First-principles data

Crystal  Space group  Case  Functional  Remark  DOS near EF (about ±0.2 eV) [states/eV per atom]
orthorhombic Nb2AsP  Imm2  +2% (001) biaxial strain  RPBE  doubtful  0.201